{"formula": "Zr₄N₂O₅", "sg": "No. 108", "case": "(110)-plane biaxial strain: -2%", "xc": "DD-r2SCANH", "calculated lowest direct bandgap [eV]": 4.080}
{"formula": "KHgSe", "sg": "No. 12", "case": "same cell size and shape as KHgS", "xc": "HSE06@PBE", "calculated lowest direct bandgap [eV]": 1.721}